DFT results

Q: What does r²SCAN give for Cu on In's site at the perfect screw dislocation in InP (space group F-43m) (Burgers vector 1/2⟨110⟩, line along ⟨110⟩, core structure: glide set, reconstructed with a double period, one defect per 16.7 Å of line)?
A: The d_min(Cu–X) in bulk, X = any neighboring atom, charge state -2 is 2.31 angstrom and the Löwdin charge of Cu in the bulk, charge state -2 is 0.76 e.

Q: What does r²SCAN give for Cu substituting for Ga at the P core of a 30° Shockley partial in GaP (space group No. 216) (Burgers vector 1/6⟨112⟩, line along ⟨110⟩, glide plane (111), core structure: glide set, with its core atoms paired along the line, one defect per 15.4 Å of line)?
A: The nearest-neighbor distance of Cu at the dislocation core, charge state -2 is 2.29 angstrom, the Loewdin partial charge of the copper atom at the dislocation core, for overall defect charge -2 is 0.76 e, the lowest-energy site to core center distance (q = -2) is 1.7 angstrom and the excess Voronoi volume of its most stable site in the clean dislocation core, for charge state -2 is 9.5 %.

Task: estimate the r²SCAN result for Cu substituting for Zn at the S core of a 30° Shockley partial in ZnS (space group No. 216) (Burgers vector 1/6⟨112⟩, line along ⟨110⟩, glide plane (111), core structure: glide set, unreconstructed, one defect per 15.2 Å of line).
Answer: d_min(Cu–X) in bulk, X = any neighboring atom, charge state -1 2.30 angstrom and Löwdin charge of Cu in the bulk, charge state -1 0.68 e

Task: estimate the r²SCAN result for Cu substituting for Al at the As core of a 30° Shockley partial in AlAs (space group No. 216) (Burgers vector 1/6⟨112⟩, line along ⟨110⟩, glide plane (111), core structure: glide set, with its core atoms paired along the line, one defect per 16.1 Å of line).
Answer: nearest-neighbor distance of Cu at the dislocation core, charge state -1 2.41 angstrom, Loewdin partial charge of the copper atom at the dislocation core, for overall defect charge -1 0.80 e, m_Hirshfeld(Cu) at the dislocation core, q = -1 0.28 μB, lowest-energy site to core center distance (q = -1) 1.9 angstrom and excess Voronoi volume of its most stable site in the clean dislocation core, for charge state -1 7.8 %